{"formula": "Sn2HfS2Se4", "sg": "Cm", "case": "+1.6% strain applied along the [010] axis", "xc": "HSE06+D3", "a-axis lattice constant [angstrom]": 14.28, "cell length b [angstrom]": 3.794, "c-axis lattice parameter [angstrom]": 8.909, "ρ_calc [g/cm^3]": 5.703, "⟨d_NN⟩ [angstrom]": 2.625, "shortest center-to-vertex distance in the Sn coordination polyhedron [angstrom]": 2.592}
{"formula": "In4SrBaO8", "sg": "P-31m", "xc": "hybrid DFT (HSE06)", "ρ_calc [g/cm^3]": 5.453, "⟨d_NN⟩ [angstrom]": 2.144, "a-axis lattice constant [angstrom]": 5.843, "c-axis lattice parameter [angstrom]": 8.367, "mean In-site bond distance (CN = 4) [angstrom]": 2.042}
{"formula": "C6H6N4O2", "sg": "P-1", "case": "at a pressure of 2 GPa", "xc": "rVV10", "conduction-band effective mass [m₀]": 2.52}
{"formula": "Pd10SeS7", "sg": "P1", "case": "+1% strain applied along the [010] axis", "xc": "DFT (r2SCAN)", "longest Pd–X distance (X = first-shell neighbor) [angstrom]": 2.717, "mean ε_trans [%]": -0.416}